Simulation summary

Task: estimate the revPBE result for a 2D slab of trigonal HfSSe [P3m1] (4 layers).
Answer: theoretical band gap 0.53 eV